Computed values

cubic PdSe$_2$(001) surface, 12.4 Å thick layer / GGA-PBE / γ$_{surf}$: 0.2 J/m^2
NaBO$_2$ (P2$_1$/c, #14) / GGA-PBEsol / electron effective mass: 0.60 mₑ
intermetallic NiCuAl (I4mm, #107) / DFT-LDA / density of states within about 0.2 eV of the Fermi energy: 0.439 states/eV per atom / ⟨v$_F$⟩: 6.715 10⁵ m/s
TiN (I4/mmm) / GGA-PBEsol / ρλ along the c-axis: 6.023 10⁻¹⁶ Ω m²
intermetallic CoNiAl$_2$(110) surface (P4/mmm, #123), 6.1 Å thick layer / WC (remark: doubtful: it includes the strain energy of another functional's geometry) / γ$_{surf}$: 2.0 J/m^2
intermetallic Li$_3$Cd$_3$Ag$_6$Sn$_4$ (Cm, #8) / WC (remark: doubtful: it includes the strain energy of another functional's geometry) / excess enthalpy over a mechanical mixture of Pmm2 Li$_3$Ag$_3$Sn$_2$ and Pmm2 Cd$_3$Ag$_3$Sn$_2$: -31.10 meV atom⁻¹
AgCd$_2$AlTe$_4$ (silver cadmium aluminum telluride) (Pmm2, #25), point defect $\mathrm{V_{Te}}^{0}$ (next to 2 Al and 2 Cd), pure-element reservoirs, 32-atom supercell / PET-OMat-S (machine-learned potential) / E$_{form}$: 3.1 eV
B2 NiAl / GGA-PBEsol / ν (Hill average): 0.307 / longitudinal sound velocity v$_l$ (polycrystalline): 6.740 km s⁻¹ / aggregate shear-wave velocity V$_S$: 3.553 km s⁻¹ / Debye temperature (elastic): 520.7 K; vs expt.: Poisson's ratio 0.313 (298 K)
PdTeSe (P3m1, #156), point defect $\mathrm{C_{Se}}$, 1/9 substitution / r2SCAN meta-GGA / cell parameter a: 3.889 angstrom / lattice constant c: 5.076 angstrom / mean dopant–neighbour distance over the 3 closest atoms: 2.077 angstrom / ΔV$_{atom}$/V$_{atom}$: -1.343 %
Y$_3$NbO$_7$ (yttrium niobium oxide) (Cmcm, #63) / GGA-PBE / enthalpy of formation: -3.3 eV per atom
β-Ge$_3$N$_4$ (P6$_3$/m, #176), point defect $\mathrm{C_{N}}$ (site 1 of 2), with 6.25% carbon / HSE06@PBE / calculated E$_{LUMO}$ − E$_{HOMO}$: 2.043 eV / net μ$_{spin}$ per cell: 1 μB / largest on-site spin moment: 0.245 μB
intermetallic CuAl$_3$(111) surface (Pm-3m, #221), 9.1 Å thick layer / GGA-PBE / mean nearest-neighbour distance: 2.699 angstrom / distance between the top and bottom atomic planes of the slab: 6.841 angstrom / shortest interatomic distance: 2.663 angstrom
SnF$_4$ (tin fluoride) (I4/mmm, #139), two-dimensional crystal, 4-layer / HSE06@PBE / valence band maximum below the vacuum level: 12.6 eV
BiTeI (P3m1, #156), two-dimensional crystal, 2-layer / r2SCAN+D3(BJ) / electron effective mass: 0.30 mₑ
BaTiO$_3$ (barium titanium oxide) (Pm, #6), point defect $\mathrm{Li_{i}}^{0}$, pure-element reservoirs, 30-atom supercell / DFT-LDA (remark: doubtful: it includes the strain energy of another functional's geometry) / E$_{form}$: 0.3 eV
BiSbSTe$_2$ (C2/m, #12), two-dimensional crystal, 2-layer / PBE+D3 / energy of cleavage: 0.3 J/m^2
CuNi3Sn2, (001) film, about 13 Å thick ({001} on the underlying tetragonal axes), with Al for the outermost Sn / GGA-PBE / mean nearest-neighbour distance: 2.485 angstrom / vertical distance between the top and bottom atoms: 9.788 angstrom / nearest-neighbor distance between a substituted site and the rest of the film: 2.462 angstrom
Ni (Fm-3m, #225), point defect $\mathrm{Fe_{Ni}}$, 1/27 substitution / GGA-PBEsol / cell parameter a: 3.466 angstrom / mean dopant–neighbour distance over the 12 closest atoms: 2.445 angstrom / ΔV$_{atom}$/V$_{atom}$: 0.267 %
CoAuSi$_2$ (cobalt gold silicide) (Pmn2$_1$, #31), point defect $\mathrm{Cu_{Au}}$, with 25% copper / TPSS (remark: doubtful: the average over energy may be far from the value at the Fermi level itself, and can even change the other way) / density of states within about 0.4 eV of the Fermi energy: 0.315 states/eV per atom
WMoSe4 (Pmmn), sheet, 3 layers / PBE+D3(BJ) / mean nearest-neighbour distance: 2.530 angstrom / vertical distance between the top and bottom atoms: 16.14 angstrom / average interlayer spacing: 6.393 angstrom
intermetallic FePtNi$_2$ (Pmmm, #47) / PET-OMat-S (machine-learned potential) / Hill shear modulus: 79.99 GPa / polycrystalline Young's modulus (Hill): 210.1 GPa / ν (Hill average): 0.313 / longitudinal sound velocity v$_l$ (polycrystalline): 4.885 km s⁻¹ / aggregate shear-wave velocity V$_S$: 2.547 km s⁻¹ / Debye temperature (elastic): 366.6 K
WRe$_2$S$_6$ (tungsten rhenium sulfide), two-dimensional crystal / r2SCAN meta-GGA / calculated bandgap: 0.0 eV
TiO$_2$ (titanium oxide) (Pnma, #62) / r2SCAN meta-GGA / calculated bandgap: 3.6 eV; vs expt.: TiO2 (phase not stated): band gap 3.03 eV (300 K)
CdS (cadmium sulfide) (I-4m2, #119), point defect $\mathrm{O_{i}}^{0}$, biaxially strained by +2% in the (001) plane, supercell of 32 atoms, cadmium-rich / SCAN (remark: doubtful: it includes the strain energy of another functional's geometry) / E$_{form}$: -0.1 eV